Crystal & System & Method & Remark & Dopant or impurity segregation energy, bulk Mo substitutional site as zero (negative if trapped) [eV] \\
\hline
Mg at the Σ9 symmetric tilt boundary with GB plane (114) and tilt axis [1$\bar{1}$0] in bcc Mo & substituting on the most compressed Mo site, one solute atom per 0.84 nm² & r²SCAN & this method missed its lab check & 0.10 \\